Computed values

Formula, System, Method, Remark, Result
7-cation-layer free-standing (100) slab of NaCl-type MgO (Fm-3m), "3×3 cell, bare, doped with 1 Ba for Mg per 79 Å² cell, dopants in the outermost cation layer", r2SCAN+rVV10, not checked against measurements, solution energy (taking up rock-salt BaO and giving off rock-salt MgO) -0.060 eV per Ba; change in E_vac(dopant side) − E_vac(far side) due to doping -1.38 eV
isolated slab with 6 metal-atom layers built from bulk P42/nmc Hf₀.₅Zr₀.₅O₂ in the (101) orientation, "indexed on a 3.6 × 3.6 × 5.2 Å cell, Hf and Zr in alternate planes, bare, doped with 1 Ba for Hf and 1 O vacancy per 45 Å² cell, dopants in the second cation layer", LDA on r2SCAN+rVV10 geometries, not checked against measurements; the doped film is only metastable, "energy of solution per Ba ion, rock-salt BaO taken up, monoclinic HfO₂ given off -0.070 eV per Ba; change in E_vac(dopant side) − E_vac(far side) due to doping -0.61 eV"
6-cation-layer unsupported (101) slab of anatase TiO₂ (space group I41/amd), "2×1 cell, bare, doped with 1 Ba for Ti and 1 O vacancy per 39 Å² cell, dopants in the middle layers", PBEsol on r2SCAN+rVV10 geometries, not checked against measurements, solution energy (taking up rock-salt BaO and giving off rutile TiO2) 0.806 eV per Ba; abs. change in face-to-face E_vac offset (doped vs. undoped) 0.39 eV
"freestanding ZrO₂ membrane with (100) faces and 6 cation layers, derived from the polar oIII polymorph (Pca2_1)", "polar axis c, 1×2 cell, bare, doped with 1 Ba for Zr and 1 O vacancy per 51 Å² cell, dopants in the second cation layer", LDA on r2SCAN+rVV10 geometries, not checked against measurements; includes a lasting rearrangement of the host, "energy of solution per Ba ion, rock-salt BaO taken up, monoclinic ZrO₂ given off 0.360 eV per Ba; change in E_vac(dopant side) − E_vac(far side) due to doping -0.02 eV"